## AuCdZr₂ [P2₁/m]
DFT (r2SCAN) results
V/N: 20.9 Å³/atom

## AgHg₂Pd₄Ta₂ [C2/m]
PET-OMAD-S (machine-learned potential) results
formation energy: -0.17 eV atom⁻¹

## CuLaPdSn₂ [P2₁/m], (010) slab, 13.4 Å film
MGGAC results
density of states within about 0.2 eV of the Fermi energy: 0.528 states/eV per atom

## ScZrTaO6 [P42nm], neutral Sc-on-Zr antisite, 36-atom cell, from the pure elements
SevenNet-0 (machine-learned potential) results
defect formation energy: 1.26 eV

## B19 TiAu [Pmma], (100) surface, 9.2 Å film
hybrid DFT (HSE06) results
density of states within about 0.2 eV of the Fermi energy: 0.523 states/eV per atom
spin polarization near E_F: 4.18 %
maximum spin magnetic moment on a single atom: 1.319 μ_B

## ZrTeS4 [C2/m], sheet, 2 layers
rVV10 results
EA: 5.07 eV

## AgCo [P3̄m1]
hybrid DFT (HSE06) results
formation energy: 0.13 eV atom⁻¹

## CuNi₈ [I4/mmm]
MEAM (force field) results
G_H: 88.12 GPa
polycrystalline Young's modulus (Hill): 227.8 GPa
C11: 327.4 GPa
C12: 74.04 GPa
C13: 148.1 GPa
C33: 251.7 GPa